DFT results

low-density amorphous InGaZnO4 (5.53 g/cm³), Zn atom (bonded to 4 O; 3.30 Å from the defect) at an O vacancy holding two H (charge 0; as two H on metals; the missing O was bonded to 2 In and 2 Zn; nearest metals In at 2.0 Å, Zn at 2.2 Å, In at 2.3 Å, Zn at 2.5 Å and Zn at 3.5 Å) by LAK on r²SCAN geometries (remark: such values missed their lab check; a learned potential made the glass) -> ⁶⁷Zn quadrupole coupling C_Q (eQV_zz/h) -10.9 MHz